tetragonal (P42/nmc) Hf0.5Zr0.5O2 with Sn on 6.25% of the cation sites, clamped to the polar phase's (111) plane at -2% biaxial strain, in its own lowest orientation, one quasi-random Hf15Zr15Sn2O64 cell / r²SCAN+rVV10 (remark: this method missed its lab check; the tetragonal cell is distorted, and is tetragonal only on average) / mean static permittivity (at fixed strain) 31.5 / static permittivity normal to the film (at fixed strain, with its fourfold axis at about 55° to the film's normal) 34.3 / lowest principal static permittivity (at fixed strain) 16.5 / middle principal static permittivity (at fixed strain) 34.4 / highest principal static permittivity (at fixed strain) 43.7
gaseous Co(acac)(C4H6), name: (acetylacetonato)(butadiene)cobalt / ωB97M-V//ωB97X-D3(BJ) (remark: not checked against measurements; spin-contaminated) / vertical ionization energy 7.11 eV